DFT results

Pd5CdSe (space group P4/mmm) / rSCAN (remark: doubtful: it includes the strain energy of another functional's geometry) / formation energy -0.3 eV/atom
monoclinic AuBaO₂ (space group C2/m) / PBEsol+D3 / formation energy -1.6 eV/atom
orthorhombic AgCu₃K₂Cs₂ (space group Pmm2) / DFT-r2SCAN / formation energy 0.3 eV/atom
BaAl2Sn3 (space group P6/mmm) / DFT-HSE06 (remark: doubtful: it includes the strain energy of another functional's geometry) / formation energy -0.1 eV/atom